Computed values

Calculations on a neutral Zn vacancy (site 5 of 5) in Sr2PtZn7 (space group P-4m2) (30-atom cell, from the pure elements) with GGA-PBEsol yield a formation energy E_f of 0.59 eV.